Calculated properties

## LiNb6Ir in Pm-3
r²SCAN results
magnetic moment per atom: 0.0 μ_B/atom

## CdCu2S4Si in Pmc21
HSE06 results
magnetic moment per atom: 0.0 μ_B/atom

## 1T-silicon ditelluride
rev-vdW-DF2 results
magnetic moment per atom: 0.0 μ_B/atom

## Ga3N8P3 in P-1
r²SCAN results
magnetic moment per atom: 0.0 μ_B/atom

## Ge2La2O9Sr2 in P21/c
r²SCAN results
magnetic moment per atom: 0.0 μ_B/atom

## F12S2Si in R-3
HSE06+D3 results
magnetic moment per atom: 0.0 μ_B/atom

## AlCr12O48Rh7 in P1
r2SCAN+U results
magnetic moment per atom: 0.0 μ_B/atom

## CN4Si2 in Aea2
r2SCAN+rVV10 results
magnetic moment per atom: 0.0 μ_B/atom

## Tc2Y in Pnnm
r²SCAN results
magnetic moment per atom: 0.0 μ_B/atom

## CuNb2O6 in Pbcn
r2SCAN+U results
magnetic moment per atom: 0.0 μ_B/atom

## Cu2CdSiP4 in Pc
r²SCAN results
magnetic moment per atom: 0.0 μ_B/atom

## GaInK2Sn4 in I-42d
r²SCAN results
magnetic moment per atom: 0.0 μ_B/atom

## Zn3Al2Ge3P8 in P-4
r²SCAN results
magnetic moment per atom: 0.0 μ_B/atom

## O6TeZr2 in P21/c
r2SCAN+D4 results
magnetic moment per atom: 0.0 μ_B/atom

## Au3KSi2SnTe6 in R3
r2SCAN+rVV10 results
magnetic moment per atom: 0.0 μ_B/atom

## Pr2O2Se (praseodymium oxyselenide) in P-3m1
r2SCAN+rVV10 results
remark: 4f moments left out
magnetic moment per atom: 0.0 μ_B/atom

## OP2Si2 in P-3m1
r2SCAN+rVV10 results
magnetic moment per atom: 0.0 μ_B/atom

## Al3NbO20Ta2Ti4 in C2/m
r²SCAN results
magnetic moment per atom: 0.0 μ_B/atom

## HfO6Ta2 in P42/mnm
r²SCAN results
magnetic moment per atom: 0.0 μ_B/atom

## NdO6TaTi in Pc
r2SCANh results
remark: 4f moments left out
magnetic moment per atom: 0.0 μ_B/atom

## PaCoGe in Pnma
r²SCAN results
magnetic moment per atom: 0.0 μ_B/atom

## Sr4HgAl6O14 in P42/mnm
r²SCAN results
magnetic moment per atom: 0.0 μ_B/atom

## CoMn2O3 in Cmc21
r2SCAN+U results
magnetic moment per atom: 0.0 μ_B/atom

## In16O17 in Amm2
r²SCAN results
magnetic moment per atom: 0.0 μ_B/atom